When MgTi2Pt2 (P4/mbm) is calculated with MACE-MPA-0 (machine-learned potential), the ΔEf is -0.77 eV/atom.